Computed values

Task: estimate the r²SCAN+U result for FeLi4NiO10Sc4 (C2/c).
Answer: modulus of elasticity in shear 91 GPa and Young modulus 225 GPa

Task: estimate the r²SCAN+U result for Cu16Gd7O32Ta (C2) (remark: the magnetic order is undecided).
Answer: largest site-resolved magnetic moment 6.89 μ_B, net magnetization 1.12 T and energy advantage of parallel spin alignment over the best alternative arrangement 0.0 meV per magnetic atom